Q: What does SevenNet-l3i5 (machine-learned potential) give for ordered Sn0.5Ge0.5 [P63mc]?
A: The volume is 29 Å³/atom.

Task: estimate the r²SCAN result for HfSi [Cmmm] (remark: doubtful).
Answer: average DOS within approximately ±0.2 eV of the Fermi level 0.369 states/eV per atom